Task: estimate the one-shot HSE06 on r2SCAN+rVV10 orbitals and geometries result for an unsupported 6-cation-layer HfO<sub>2</sub> (001) slab cleaved from the tetragonal P42/nmc phase (indexed with a = 3.6 Å, b = 3.6 Å, c = 5.2 Å, coverage of 4 H<sub>2</sub>O per 25 Å² on each surface) (remark: not checked against measurements).
Answer: ΔE<sub>bulk</sub> of the parent phase relative to the m-phase (P21/c) 155.5 meV per cation

Q: What does LDA on r2SCAN+rVV10 geometries give for a substrate-free Hf<sub>0.5</sub>Zr<sub>0.5</sub>O<sub>2</sub> film 3 cation layers thick, cut parallel to the (100) plane of the antipolar Pbca crystal (bare slab with cations ordered in alternating Hf and Zr planes, Miller indices for a 10.0 × 5.2 × 5.1 Å cell) (remark: not checked against measurements)?
A: The ΔE<sub>bulk</sub> of the parent phase relative to the m-phase (P21/c) is 26.8 meV per cation.

Task: estimate the r2SCAN on r2SCAN+rVV10 geometries result for an unsupported 2-cation-layer ZrO<sub>2</sub> (110) slab cleaved from the tetragonal P42/nmc phase (bare slab constrained to its own symmetry, lateral cell dimensions optimized, areas based on the original cut, indices in the 3.6 × 3.6 × 5.2 Å basis) (remark: not checked against measurements).
Answer: ΔE<sub>bulk</sub> of the parent phase relative to the m-phase (P21/c) 79.8 meV per cation